Calculated properties

formula, space group, system, method, remark, result, measured
Sb3AlNAs3, "Cm, no. 8", -3% biaxial strain in the (001) plane, r²SCAN, doubtful: it relaxed to a cell whose proportions differ from the given one's by over 8%, mean atomic volume 24.9 Å^3/atom, -
Ca3Ti2O7, I4/mmm, -, PBEsol, -, E_f -3.20 eV atom⁻¹, Ca3Ti2O7 (Cmc21): formation enthalpy = -3999.1 kJ/mol (298 K)
RhAl (rhodium aluminide), "P4/mmm, no. 123", -, PBEsol+DMFT, -, maximum long-time d-shell magnetic moment in the paramagnetic phase 0.000 μ_B; largest instantaneous d-shell moment m_inst 1.120 μ_B; quasiparticle mass renormalization 1.070, -
SrCaPt3Zn, "R3m, no. 160", at 10 GPa, WC, -, computed energy band gap 0.00 eV, -